InGaB2N4 [I-42m, #121]
functional: PET-OMAD-S (machine-learned potential)
single-crystal elastic constant C44: 140.7 GPa
Poisson's ratio from the Hill-averaged bulk and shear moduli: 0.260
empirical-model Hv: 20.03 GPa
polycrystalline P-wave velocity: 8.284 km/s
S-wave velocity of the polycrystalline material: 4.720 km/s
ΘD (elastic): 747.0 K

Pt2Se2ClF3 [P1, #1]
functional: LDA
ΔEf: -1.00 eV per atom

Cs-K-Cu-Ag compound CsK3Cu3Ag [Pmm2, #25]
functional: PET-OMAD-S (machine-learned potential)
GH: 5.54 GPa
E_VRH: 14.49 GPa
ω_max(Γ) of the simulation cell: 246.2 cm-1
Cs4Cu3Ag–K4Cu3Ag mixing energy (Pmm2 endmembers as reference): 6.785 meV atom⁻¹
Poisson's ratio from the Hill-averaged bulk and shear moduli: 0.308
polycrystalline P-wave velocity: 2.419 km/s

tungsten tin oxide (WSnO4) [Pnna, #52], +1.5% (100) biaxial strain
functional: PET-OMAD-S (machine-learned potential)
lowest q = 0 optical phonon frequency ν_opt (minus sign if imaginary): -36.40 cm-1

La-Cu-Zn-Al compound LaCuZnAl2 [I-4m2, #119]
functional: r2SCAN
ρλ product along [001]: 11.56 10⁻¹⁶ Ω m²

Ag2InGaSeTe3 [P1], at 4 GPa
functional: HISS+SOC
calculated smallest valence-to-conduction band gap at the same k-point: 1.510 eV

MgCd2S3 [Immm], +4.5% shear strain between [010] and [001]
functional: HSE06
calculated smallest valence-to-conduction band gap at the same k-point: 1.703 eV

Ru-Rh-Al compound Ru4RhAl5 [P4/mmm, #123]
functional: PET-OMat-S (machine-learned potential)
remark: without LO-TO splitting
ω_max(Γ): 349 cm-1